Simulation summary

Formula; Space group; Theory; Result
Ca2CeH8; Immm, No. 71; DFT-r2SCAN; "hole mass (along a) 0.64 m_e; hole mass (along b) 1.2 m_e; hole mass (along c) 4.4 m_e"
C9H16B9NO; P-1, No. 2; r2SCAN+rVV10; hole mass (at 20° from the normal to the ac plane) 14 m_e
CsLi2BS3; Pnma; DFT-r2SCAN; "hole mass (along b) 1.3 m_e; hole mass (along c) 3.9 m_e; hole mass (along a) 7.7 m_e"
Ba5Nb2O9(O2); C2/c; DFT-r2SCAN; "hole mass (along b) 2.6 m_e; hole mass (along a) 3.0 m_e"
MoO2Cl2·H2O; Pmn21; r2SCAN+rVV10; "hole mass (along c) 3.4 m_e; hole mass (along a) 3.5 m_e; hole mass (along b) 6.3 m_e"
GdAgTe2; P-421m, No. 113; r2SCAN+rVV10; "hole mass (in the ab plane) 0.52 m_e; hole mass (along c) 0.36 m_e"
La3NTe3; C2/m, No. 12; r2SCAN+rVV10; "hole mass (at 14° from a) 0.57 m_e; hole mass (along b) 1.6 m_e; hole mass (at 14° from the normal to the ab plane) 1.8 m_e"
niobium oxynitride; C2/m, No. 12; DFT-r2SCAN; "hole mass (along b) 1.5 m_e; hole mass (at 9° from c) 3.5 m_e; hole mass (at 9° from the normal to the bc plane) 9.6 m_e"
Cs2LiMo3F12; R-3m, No. 166; r2SCAN+U; "hole mass (in the ab plane) 5.2 m_e; hole mass (along c) 31 m_e"
Tb3AcS6; P21/m; r2SCAN+rVV10; "hole mass (at 4° from [10−1]) 0.35 m_e; hole mass (along b) 1.1 m_e; hole mass (at 6° from [101]) 1.7 m_e"
CrSbO5; C2/c, No. 15; r2SCAN+U; "hole mass (at 3° from a) 2.3 m_e; hole mass (along b) 7.7 m_e; hole mass (at 3° from the normal to the ab plane) 11 m_e"
Zn3Co2Al4O12; C2/m, No. 12; r2SCAN+U; "hole mass (at 8° from the normal to the bc plane) 5.9 m_e; hole mass (at 8° from c) 15 m_e; hole mass (along b) 27 m_e"
β-Ba3Y(BO3)3; -; DFT-r2SCAN; "hole mass (in the ab plane) 7.1 m_e; hole mass (along c) 5.5 m_e"
Y3CmV4O16; C222, No. 21; DFT-r2SCAN; "hole mass (along a) 5.2 m_e; hole mass (along b) 42 m_e"
AgAl5Te8; C2, No. 5; r2SCAN+rVV10; "hole mass (at 2° from the normal to the bc plane) 0.40 m_e; hole mass (along b) 1.1 m_e; hole mass (at 2° from c) 3.1 m_e"
K2Cd2OSe2; C2/m, No. 12; r2SCAN+rVV10; "hole mass (along b) 0.39 m_e; hole mass (at 17° from c) 3.5 m_e; hole mass (at 17° from the normal to the bc plane) 6.6 m_e"
Tl3SbS4; P-1, No. 2; r2SCAN+rVV10; "hole mass (at 23° from [101]) 0.59 m_e; hole mass (at 16° from [10−1]) 0.95 m_e; hole mass (at 6° from b) 3.8 m_e"
Gd2O2BrCl; P4mm, No. 99; r2SCAN+rVV10; "hole mass (in the ab plane) 1.8 m_e; hole mass (along c) 2.1 m_e"
K2BrCl8; P-1, No. 2; r2SCAN+rVV10; "hole mass (at 10° from a) 2.0 m_e; hole mass (at 10° from [1−11]) 5.8 m_e; hole mass (at 5° from [011]) 27 m_e"
CsTlNbBr6; C2/c, No. 15; r2SCAN+rVV10; "hole mass (along b) 2.7 m_e; hole mass (at 2° from the normal to the bc plane) 2.7 m_e; hole mass (at 2° from c) 41 m_e"
Na3Cr2PuS6; C2/m, No. 12; DFT-r2SCAN; "hole mass (at 12° from a) 2.0 m_e; hole mass (at 12° from the normal to the ab plane) 5.0 m_e; hole mass (along b) 16 m_e"
Sb4S5Cl2; Pnma; r2SCAN+rVV10; "hole mass (along c) 0.77 m_e; hole mass (along a) 1.3 m_e; hole mass (along b) 2.7 m_e"
Ag3VS4; C2/c; DFT-r2SCAN; "hole mass (along b) 0.88 m_e; hole mass (at 14° from c) 2.4 m_e; hole mass (at 14° from the normal to the bc plane) 3.1 m_e"
Y2AgAuS4; P-6m2, No. 187; r2SCAN+rVV10; "hole mass (in the ab plane) 0.79 m_e; hole mass (along c) 0.57 m_e"
NaYCoWO6; P21; r2SCAN+U; "hole mass (at 9° from c) 2.3 m_e; hole mass (along b) 6.4 m_e; hole mass (at 9° from the normal to the bc plane) 8.6 m_e"
Al2Te5; I4/m, No. 87; r2SCAN+rVV10; "hole mass (in the ab plane) 0.46 m_e; hole mass (along c) 1.8 m_e"
Sr2SiS4; P21/m; DFT-r2SCAN; "hole mass (along b) 0.57 m_e; hole mass (at 30° from the normal to the ab plane) 2.2 m_e; hole mass (at 30° from a) 22 m_e"
C10H6O4; P21/c, No. 14; r2SCAN+rVV10; "hole mass (at 2° from a) 0.84 m_e; hole mass (at 2° from the normal to the ab plane) 22 m_e"
TiSe2O5; C2/c, No. 15; r2SCAN+U+rVV10; "hole mass (at 6° from c) 1.1 m_e; hole mass (at 6° from the normal to the bc plane) 1.8 m_e; hole mass (along b) 2.3 m_e"
Na3SnSiO4(BO3); P21/m, No. 11; DFT-r2SCAN; "hole mass (at 29° from [101]) 15 m_e; hole mass (along [10−1]) 30 m_e; hole mass (along b) 31 m_e"
PbErCuSe3; Pnma, No. 62; DFT-r2SCAN; "hole mass (along b) 0.42 m_e; hole mass (along a) 1.5 m_e; hole mass (along c) 2.2 m_e"
RbNa5P2; Immm, No. 71; r2SCAN+rVV10; "hole mass (along a) 0.46 m_e; hole mass (along b) 2.4 m_e; hole mass (along c) 25 m_e"